{"formula": "NbCoP (niobium cobalt phosphide)", "sg": "Pnma", "xc": "r2SCAN", "nearest neighbours (Co–P) [Å]": 2.25, "nearest neighbours (Nb–P) [Å]": 2.57}
{"formula": "BaAs3", "sg": "C2/m", "case": "dilute Sn solute", "xc": "r2SCAN+rVV10", "remark": "it replaces As; with a chemical potential of -0.2 eV for the replaced atom", "heat of solution from its element [eV]": -0.19}
{"formula": "C₆H₈CdI₂N₄", "sg": "C2/c", "case": "(201) slab, top layer H, then H (out of NH), C, C, a half-occupied layer of I, C, N (out of NH), H and N, from the bulk band edges", "xc": "r2SCAN+rVV10", "ionization energy [eV]": 5.60}
{"formula": "ZrW2O8", "sg": "P213", "case": "Nb on Zr's site", "xc": "HSE06", "transition level above valence band (+1/0) [eV]": 3.67, "transition level below conduction band (+1/0) [eV]": 1.51, "transition level above valence band (0/-1) [eV]": 4.53, "transition level below conduction band (0/-1) [eV]": 0.65}
{"formula": "tungsten sulfoselenide", "sg": "P-3m1", "case": "vacant Se site, 2d site at (1/3, 2/3, 0.44), at the chemical potential limit minimizing the defect formation energy", "xc": "r2SCAN+rVV10 with HSE06 band edges", "formation energy with Fermi level at valence band top (charge 0) [eV]": 1.83, "formation energy with Fermi level at valence band top (charge -1) [eV]": 3.09, "formation energy with Fermi level at valence band top (charge -2) [eV]": 4.06}
{"formula": "MgHg₄S₅ (magnesium mercury sulfide)", "sg": "I-4m2", "case": "(001) slab, top layer a half-occupied layer of Hg, then S and Mg, from the bulk band edges", "xc": "HSE06", "electron affinity [eV]": 5.13}
{"formula": "Hf₂NiRuSb₂ (hafnium nickel ruthenium antimonide)", "sg": "I-42d", "case": "(001) slab, top layer Ni (out of NiRu), then Hf₂Sb₂, from the bulk band edges", "xc": "r2SCAN", "ionization energy [eV]": 4.16}
{"formula": "kieserite (MgSO₄·H₂O)", "case": "N substitutional on O, site (0.2, 0.48, 0.85), multiplicity 8, Wyckoff letter f", "xc": "r2SCAN with HSE06 band edges", "remark": "further charges may be stable", "unpaired electrons (charge 0)": 1, "unpaired electrons (charge -1)": 0.00}
{"formula": "ZnCoPdO₄ (zinc cobalt palladium oxide)", "sg": "Imma", "case": "(101) slab, top layer a half-occupied layer of Co, then Zn, from the bulk band edges", "xc": "HSE06", "electron affinity [eV]": 3.63}
{"formula": "sulfur trioxide", "sg": "P2₁/c", "case": "(001) slab, top layer O, then O and SO", "xc": "r2SCAN+rVV10", "outer atoms move out from slab middle (O) [Å]": 0.02}
{"formula": "AgPd(SO4)2", "sg": "C2/m", "case": "(112) surface, ending in O over O", "xc": "r2SCAN", "surface energy [J/m²]": 0.38}
{"formula": "Sr₆Sc₂Al₄O₁₅ (strontium scandium aluminum oxide)", "sg": "C2", "xc": "r2SCAN with HSE06 band edges", "p type limit above valence band [eV]": 1.17, "n type limit below conduction band [eV]": 0.71}
{"formula": "intermetallic SrAu₃In₃", "sg": "Pmmn", "case": "(001) slab, top layer 2 In, then Au", "xc": "r2SCAN", "work function [eV]": 4.05}
{"formula": "HZO", "sg": "Pc", "case": "Y substitutional on Zr next to a Mg substitutional on Hf, chemically ordered alloy", "xc": "HSE06", "binding energy (positive if they attract) (Fermi level at mid-gap) [eV]": -0.24, "binding energy (positive if they attract) (Fermi level at the conduction band's bottom) [eV]": -0.24}
{"formula": "aluminum arsenide", "case": "vacant As site next to a Te substitutional on As", "xc": "HSE06", "remark": "Te_As–v_As can rearrange into a lower defect", "net spin moment (charge +2) [μB]": 0, "net spin moment (charge 0) [μB]": 0}
{"formula": "Ba₇Ca₂Mn₃Cr₂O₂₀", "sg": "C2/m", "case": "(001) slab, top layer O, then a half-occupied layer of Ba and Cr", "xc": "r2SCAN+U", "filled surface states above valence top [eV]": 0.15, "tensile surface stress averaged over directions [N/m]": -0.1}
{"formula": "HfIn", "sg": "P4/mmm", "case": "(100) surface, ending in half a plane of In over Hf", "xc": "r2SCAN", "outer atoms move out from slab middle (In) [Å]": -0.07}
{"formula": "ZrSnS₃ (zirconium tin sulfide)", "sg": "Pnma", "case": "Zr-on-Sn antisite defect, in the growth limit that most favours this defect", "xc": "r2SCAN+rVV10 with HSE06 band edges", "remark": "further charges may be stable", "formation energy with Fermi level in mid gap [eV]": 1.11}
{"formula": "rutile tin dioxide", "sg": "P4₂/mnm", "case": "H interstitial defect next to a N substitutional on O", "xc": "HSE06", "net spin moment (charge +2) [μB]": 0, "net spin moment (charge +1) [μB]": 1, "net spin moment (charge 0) [μB]": 0}
{"formula": "NiSi₃P₃", "sg": "P2₁", "case": "(100) slab, top layer Si, then 2 P", "xc": "r2SCAN", "work function [eV]": 5.21}
{"formula": "Ba7SnBi2O2", "sg": "I4/mmm", "case": "(103) surface, ending in Sn over Ba and, on the other side, ending in Ba over BaO", "xc": "r2SCAN+rVV10", "mean surface energy [J/m²]": 0.77, "mean tensile surface stress averaged over directions [N/m]": 0.3}
{"formula": "intermetallic Nb₂MoRh", "sg": "P4/mmm", "case": "(101) slab, top layer a half-occupied layer of Mo, then Nb", "xc": "r2SCAN", "tensile surface stress averaged over directions [N/m]": 2.3}
{"formula": "TlAlI₄ (thallium aluminum iodide)", "sg": "P2₁/c", "case": "(001) slab, top layer I, then I and TlAl, from the bulk band edges", "xc": "r2SCAN+rVV10", "ionization energy [eV]": 6.77}
{"formula": "baddeleyite (zirconia)", "case": "Ga substitutional on Zr", "xc": "HSE06", "remark": "the host may rearrange around Ga_Zr(+1)", "transition level above valence band (+1/0) [eV]": 0.48, "transition level below conduction band (+1/0) [eV]": 4.73}